DFT results

formula & space group & case & theory & total magnetic moment per atom [μB/atom] \\
\hline
NdRh2B2C & I4/mmm & (100) surface, 3.8 Å film & PBEsol & 0.52 \\
RhCo$_2$Ni & I4/mmm & - & PBEsol & 1.26 \\